Computed values

crystal, space group, case, lab value, theory, remark, result
Cd4Bi6ICl, "C2, monoclinic", -, -, vdW-DF-cx, doubtful: the gap is so narrow that the bands may be inverted, conduction-band effective mass 0.29 m_e
BeCd3S2Se2, "P3m1, trigonal", -0.5% equibiaxial strain in (11-20), -, PBE, -, hole eff. mass (directional harmonic avg.) 0.379 m_e
AgCNS, "P63mc, hexagonal", -, "AgCNS (thiocyanate, C2/c): formation enthalpy = 0.228 eV/atom (298 K)", PBEsol, -, E_form 0.26 eV atom⁻¹
Na2TaNbO6, "P4/mmm, tetragonal", -, -, PBE0@PBE, -, calculated min. direct gap 4.399 eV